{"compound": "RhCr3S6", "space_group": "R-3", "system": "Zn substituting for Cr (site 2 of 2), 1 in 9", "method": "HSE06", "density of states within about 0.4 eV of the Fermi level [states/eV per atom]": 0.132, "spin polarisation near the Fermi level [%]": 41.02, "net spin moment of the cell [μB]": 5, "largest spin moment on one atom [μB]": 2.914}
{"compound": "Al₂CS", "space_group": "I-42d", "system": "(110) surface, 5.3 Å thick layer", "method": "HSE06", "computed smallest direct gap [eV]": 1.743}